Computed values

compound & symmetry & theory & average Bader charge of Zr [e] & average Bader charge of V [e] & average Bader charge of S [e] \\
\hline
Zr$_{2}$VS$_{4}$ & #12 & r2SCAN meta-GGA & 1.89 & 1.33 & -1.28 \\